Simulation summary

Formula  Space group  Case  Functional  Remark  Calculated VBM–CBM gap [eV]
NaLiSe2  P-6m2  -  hybrid DFT (HSE06)  doubtful  0.6
triclinic K4NiP2S8  P-1, No. 2  -  hybrid DFT (HSE06)  -  3.1
tetragonal Pt2MgGa  P4/mmm, No. 123  on the lattice of Pt2AgGa  DFT (PBEsol)  -  0.0
orthorhombic B3N2P  Imm2, No. 44  -  GFN1-xTB (tight binding)  -  3.2